{"formula": "the reaction N2H4* → NH2NH* + H* on Ir(111) precovered with 1.9 (Cp) per nm²", "case": "1.61 nm² cell", "xc": "optB88-vdW//rev-vdW-DF2", "remark": "the same calculation in rev-vdW-DF2 missed its lab check on clean surfaces' barriers; the layer has a lower arrangement that the search missed", "activation barrier from the adsorbed reactant [eV]": 0.88, "reverse activation barrier from the separately adsorbed products [eV]": 1.02}
{"formula": "CH3CH2I* dissociation to CH2CH2I* + H* on C2H5/Ru(0001) with 4.9 C2H5 species/nm²", "case": "1.02 nm² cell", "xc": "rev-vdW-DF2", "remark": "this method missed its lab check on clean surfaces' barriers; the layer has a lower arrangement that the search missed; the barrier may be too high, as the path starts above the reactants' lowest state; the search may have missed a lower arrangement of the layer", "activation barrier from the adsorbed reactant [eV]": 1.11}
{"formula": "the reaction Al(EtCp)Cl* → Al(EtCp)* + Cl* on Al/Ru-terminated RuAl(110)", "xc": "optB88-vdW//rev-vdW-DF2", "remark": "the same calculation in rev-vdW-DF2 missed its lab check; an adsorbate's ring lies on the surface, and has nearly left its metal", "activation barrier from the adsorbed reactant [eV]": 0.47}
{"formula": "SiHCl3* dissociation into SiCl3* and H* on Si-terminated TaSi2(10-12) with 7.9 preadsorbed Cl atoms per nm²", "case": "1.53 nm² cell", "xc": "r2SCAN+rVV10//rev-vdW-DF2", "remark": "the same calculation in rev-vdW-DF2 missed its lab check on clean surfaces' barriers; the surface itself rearranges; the layer rearranges into a lower form than its reference; counts from the reactant's rearranged layer; the top may be too high, as its layer is in a higher form than the reactant's; may include a further rebuilding of the surface", "activation barrier from the adsorbed reactant [eV]": 1.81}
{"formula": "reaction Ir(Me-amd)(CO)* → Ir(Me-amd)* + CO* on Si-terminated IrSi(011) (axes b < a < c) precovered with 15.3 Si per nm²", "case": "1.57 nm² cell, Me-amd: N,N'-dimethylacetamidinate", "xc": "optB88-vdW//rev-vdW-DF2", "remark": "the same calculation in rev-vdW-DF2 missed its lab check on clean surfaces' barriers; the surface itself rearranges; the layer is metastable", "activation barrier from the adsorbed reactant [eV]": 0.90, "energy of the transition state less that on the clean surface, both relative to the gas [eV]": -0.90}
{"formula": "reaction Al(Me-amd)(C2H5)2* → Al(Me-amd)(C2H5)* + C2H5* on Al-terminated Ni2Al3(10-11)", "case": "Me-amd: N,N'-dimethylacetamidinate", "xc": "optB88-vdW//rev-vdW-DF2", "remark": "the same calculation in rev-vdW-DF2 missed its lab check; further bonds break past the saddle", "activation barrier from the adsorbed reactant [eV]": 0.78, "energy of the transition state relative to the gas-phase reactant [eV]": -1.67}
{"formula": "Si2Cl6* ⟶ SiCl2SiCl3* + Cl* on a 7.8 nm⁻² Cl-precovered, Si-terminated NbSi2(10-12) surface", "case": "1.53 nm² cell", "xc": "RPBE//rev-vdW-DF2", "remark": "the surface itself rearranges; the layer rearranges into a lower form than its reference; counts from the reactant's rearranged layer; only an estimate, as no saddle converged; the reactant is unbound in this method, so this means little", "activation barrier from the adsorbed reactant [eV]": 3.70}
{"formula": "CH3OH* dissociation to CH3O* + H* on PF3/Rh(111) with 3.0 PF3 species/nm²", "case": "1.01 nm² cell", "xc": "r2SCAN+rVV10//rev-vdW-DF2", "remark": "the same calculation in rev-vdW-DF2 missed its lab check on clean surfaces' barriers; the slab's lower magnetic state isn't used", "activation barrier from the adsorbed reactant [eV]": 0.95, "reverse activation barrier from the separately adsorbed products [eV]": 1.16, "energy of the transition state less that on the clean surface, both relative to the gas [eV]": -0.03}
{"formula": "reaction Cu(Me-amd)* → Cu(CH3NC(CH2)NCH3)* + H* on Al/Cu-terminated θ-CuAl2(101)", "case": "Me-amd: N,N'-dimethylacetamidinate", "xc": "r2SCAN+rVV10//rev-vdW-DF2", "remark": "the same calculation in rev-vdW-DF2 missed its lab check", "activation barrier from the adsorbed reactant [eV]": 1.56, "energy of the transition state relative to the gas-phase reactant [eV]": -3.90}
{"formula": "CH3CH(CH3)OH(ads) → CH3C(CH3)OH(ads) + H(ads) on Mo(110) at an O precoverage of 10.7 nm⁻²", "case": "1.12 nm² cell", "xc": "r2SCAN+rVV10//rev-vdW-DF2", "remark": "the same calculation in rev-vdW-DF2 missed its lab check on clean surfaces' barriers; the layer has a lower arrangement that the search missed", "activation barrier from the adsorbed reactant [eV]": 1.43, "energy of the transition state less that on the clean surface, both relative to the gas [eV]": 0.19}
{"formula": "the reaction MoO2Br2* → MoOBr2* + O* on Si-terminated tetragonal MoSi2(112) precovered with 19.4 Mo per nm²", "case": "1.24 nm² cell", "xc": "RPBE//rev-vdW-DF2", "remark": "the surface itself rearranges; an adsorbed state may be short-lived; it may split as it lands; the barrier may be far too high, as the path may not begin at the reactant's lowest pose", "activation barrier from the adsorbed reactant [eV]": 0.93}
{"formula": "SiBr2Cl* dissociation to SiBr2* + Cl* over Si-terminated HfSi(210) (lattice constants b < c < a)", "xc": "r2SCAN+rVV10//rev-vdW-DF2", "remark": "the same calculation in rev-vdW-DF2 missed its lab check", "activation barrier from the adsorbed reactant [eV]": 0.21}
{"formula": "loss of one H atom from adsorbed CH3C(CH2)NH2 to the Co/Si-terminated CoSi2(110) surface, leaving CH3C(CH)NH2* and H*", "xc": "optB88-vdW//rev-vdW-DF2", "remark": "the same calculation in rev-vdW-DF2 missed its lab check", "activation barrier from the adsorbed reactant [eV]": 1.22, "energy of the transition state relative to the gas-phase reactant [eV]": -0.53}
{"formula": "reaction Sc(Me-amd)Cp2* → Sc(cyclo[CCHCHCHCH])(Me-amd)(Cp)* + H* on Al/Sc-terminated Al3Sc(111) precovered with 15.3 Al per nm²", "case": "2.03 nm² cell, Me-amd: N,N'-dimethylacetamidinate", "xc": "optB88-vdW//rev-vdW-DF2", "remark": "the same calculation in rev-vdW-DF2 missed its lab check on clean surfaces' barriers; the surface itself rearranges; the layer rearranges into a higher form than its reference, and a lower one may exist; the barrier may be too low, as DFT didn't follow the whole path; only an estimate, as no saddle converged", "activation barrier from the adsorbed reactant [eV]": 0.73, "energy of the transition state relative to the gas-phase reactant [eV]": -0.48}
{"formula": "the reaction SiHCl3* → SiCl3* + H* on Co/Si-terminated CoSi(100) precovered with 4.3 PF3 per nm²", "case": "1.17 nm² cell", "xc": "RPBE//rev-vdW-DF2", "remark": "an adsorbed state may be short-lived; the reactant is unbound in this method, so this means little", "activation barrier from the adsorbed reactant [eV]": 1.15}
{"formula": "reaction Al(iPr-amd)* → Al* + iPr-amd* on Al/Cu-terminated η2-CuAl(001) (axes b < c < a)", "case": "iPr-amd: N,N'-diisopropylacetamidinate", "xc": "RPBE//rev-vdW-DF2", "activation barrier from the adsorbed reactant [eV]": 0.86}
{"formula": "reaction Sc(N(CH3)2)* → Sc(CH3NCH2)* + H* on Sc/Si-terminated ScSi(010) (axes c < a < b)", "xc": "RPBE//rev-vdW-DF2", "remark": "the barrier may be too low, as DFT didn't follow the whole path", "activation barrier from the adsorbed reactant [eV]": 0.71}
{"formula": "H transfer from adsorbed CH2CHCCH to the Si/Ti-terminated C54-TiSi2(131) surface (unit cell with a < b < c) to give CH2CHCC* and H*", "xc": "rev-vdW-DF2", "remark": "this method missed its lab check", "activation barrier from the adsorbed reactant [eV]": 1.12, "energy of the transition state relative to the gas-phase reactant [eV]": -2.43}
{"formula": "reaction Ni(Me-amd)2* → Ni(CH3NC(CH3)NCH2)(Me-amd)* + H* on Al/Ni-terminated NiAl(110) precovered with 11.0 H per nm²", "case": "1.64 nm² cell, Me-amd: N,N'-dimethylacetamidinate", "xc": "rev-vdW-DF2", "remark": "this method missed its lab check on clean surfaces' barriers", "activation barrier from the adsorbed reactant [eV]": 1.91, "energy of the transition state relative to the gas-phase reactant [eV]": -1.43}
{"formula": "reaction Zr(N(CH3)2)3* → Zr(N(CH3)2)2* + N(CH3)2* on Al-terminated D023-ZrAl3(110)", "xc": "optB88-vdW//rev-vdW-DF2", "remark": "the same calculation in rev-vdW-DF2 missed its lab check", "activation barrier from the adsorbed reactant [eV]": 0.92}